Calculated properties

GGA-PBEsol run on MgZn2O3 (space group I-4m2, tetragonal), at 8 GPa (remark: without LO-TO splitting) finished: highest optical phonon frequency at Γ = 614 1/cm
r2SCAN+D3(BJ)+SOC run on WPtCu (space group P4/nmm, tetragonal), +2% biaxial strain in the (110) plane, other dimensions held finished: near-Fermi-level density of states (DOS, window half-width ≈ 0.2 eV) = 0.434 states/eV per atom, E(ε) − E(0) = 17.31 meV/atom, average in-plane stress (tensile positive) = 9.382 GPa
MS-PBEl run on BaAuAgSnGe (space group C2, monoclinic) finished: near-Fermi-level density of states (DOS, window half-width ≈ 0.2 eV) = 0.354 states/eV per atom
evGW0@r2SCAN run on magnesium metavanadate (space group C2/m, monoclinic), -3.6% uniaxial strain along [100], other dimensions held (remark: doubtful: a label or description may not fit the structure that was computed) finished: calculated band-gap energy = 5.5 eV
HSE06 run on BeSiBiSb (space group Cc, monoclinic) finished: ΔH_f = 0.1 eV per atom
GGA-PBEsol run on La4NiIr3 (space group Pm, monoclinic) finished: volume = 28 Å³ per atom
PET-OMat-S (machine-learned potential) run on Pd3In2 (space group I4/mmm, tetragonal) finished: volume = 17 Å³ per atom
r²SCAN run on CaZnIn5 (space group P4/mmm) finished: near-Fermi-level density of states (DOS, window half-width ≈ 0.2 eV) = 0.375 states/eV per atom
r2SCAN+rVV10 run on Cu2ZnGeTe3S (space group Cm), +3.6% uniaxial strain along [010] finished: E(ε) − E(0) = 7.411 meV/atom, σ_uniaxial (tensile > 0) = 2.660 GPa
SOGGA run on CdZn3Se2Te2 (space group Pm, monoclinic), -1.2% biaxial strain in the (010) plane finished: calculated minimum direct energy gap = 0.621 eV
vdW-DF run on Ti2SnPtSe8 (space group P2/m, monoclinic) finished: near-Fermi-level density of states (DOS, window half-width ≈ 0.4 eV) = 0.389 states/eV per atom
PET-OMat-S (machine-learned potential) run on Zr2TiRh (space group P4/mmm, tetragonal) finished: lowest zone-center optical phonon frequency (negative if imaginary) = 115.2 1/cm
HSE06 run on CaAlGa3O7 (space group P1, triclinic), +2% uniaxial strain along [010] finished: calculated band-gap energy = 4.7 eV
r²SCAN run on HfNbCSn (space group P-6m2) finished: near-Fermi-level density of states (DOS, window half-width ≈ 0.2 eV) = 0.561 states/eV per atom
r²SCAN run on LaAuZnAs2 (space group P3m1, trigonal) finished: volume = 23 Å³ per atom
r²SCAN run on TiVW2 (space group P4/mmm) finished: ρ_0λ within the basal plane = 4.638 10⁻¹⁶ Ω m², bulk resistivity × MFP, c direction = 6.008 10⁻¹⁶ Ω m²